Calculations on a Hf atom (bonded to 6 O at 1.97 to 2.48 Å and 1 N at 2.54 Å; bonded to the added O; 2.6 Å into the monoclinic HfO2(010) from the electrode's outer plane) at interstitial O (4.1 Å into the monoclinic HfO2(010) from the electrode's outer plane) in a stack of monoclinic HfO2(010) between TiN(001) electrodes with PBEsol ΔSCF on r²SCAN geometries (remark: atoms' shifts narrowly missed their lab check; one small model of the interface; the stack has a lower, rebuilt form; includes a wider rearrangement of the stack; atoms move off their sites; without the defect, a final state screened by an electron from the metal, up to 1 eV under the poorly screened one; the frozen core made Hf's shifts 21% too large in test molecules) yield a core-level Hf 4f binding-energy shift (relative to the same atom without the defect) of 0.55 eV, an initial-state part of the Hf 4f shift (relative to the same atom without the defect) of 0.14 eV and a final-state (screening) part of the Hf 4f shift (relative to the same atom without the defect) of 0.41 eV.